Compound & Space group & Theory & Remark & Result \\
\hline
Cs2BaZn2Se4 & C2/m, monoclinic & DFT (r2SCAN) & - & static dielectric constant κ 10 \\
MgSc3Ag2 & P4/mmm, tetragonal & DFT (r2SCAN) & - & mean density of states in a window of roughly ±0.2 eV centred on EF 0.816 states/eV per atom \\
AgFeI4 & I-4, tetragonal & MACE-MPA-0 (machine-learned potential) & not the ground state & bulk modulus B 6 GPa \\
Li4AgI5 & R3m, rhombohedral & DFT (LDA) & - & electron effective mass 0.30 m0 \\